Calculated properties

Formula, Space group, System, Theory, Remark, Result
ScIn3O6, "R3, #146", -, optB88-vdW, -, theoretical band gap 1.85 eV
ScGaN2, P3m1, "(11-20) surface, 5.0 Å film", HSE06, -, theoretical band gap 2.55 eV
ordered GaP0.4As0.6(100), "Imm2, #44", 5.9 Å thick, PBEsol+D3(BJ), -, electron affinity 4.91 eV
Fe2PCl, P4mm, "sheet, 2 layers", LDA, doubtful, work function 3.86 eV
Pt2LaSi2(110), "P4/nmm, #129", 8.5 Å thick, r²SCAN, -, density of states within about 0.2 eV of the Fermi level 0.273 states/eV per atom
Cu3InO2(0001), "R-3m, #166", 6.5 Å thick, r²SCAN, -, ionization potential 4.81 eV
Ag2Sr(110), "Imma, #74", 8.2 Å thick, AM05, -, density of states within about 0.2 eV of the Fermi level 0.470 states/eV per atom
GaN, -, "(10-10) film, thickness of about 8 Å, with substitution of the outermost Ga by In", SCAN, -, theoretical smallest direct gap 0.550 eV